Simulation summary

Be-doped 3C-SiC (F-43m) with 3.12% of the C sites substituted (1.5×10²¹ cm⁻³), periodic array of neutral dopants, at the undoped r2SCAN lattice, site symmetry -42m
functional: r²SCAN
remark: not checked against measurements; another form is close in energy, and other methods may prefer it
mean nearest-neighbor distance of Be: 2.035 Å
displacement of Be from the lattice site: 0.00 Å
magnetic moment per dopant: 2 μB
mean nearest-neighbor distance of the replaced atom in the undoped host: 1.887 Å
mean linear lattice strain if the cell were freed: 0.467 %
linear lattice strain per dopant density: 3.09 Å³